{"formula": "yttrium titanium nitride Y3TiN4", "sg": "Pm-3m", "xc": "PET-OMAD-S (machine-learned potential)", "remark": "doubtful: the cell and its end members may not have kept one structure", "mixing enthalpy with respect to Fm-3m YN and Fm-3m TiN [meV/atom]": 177.1}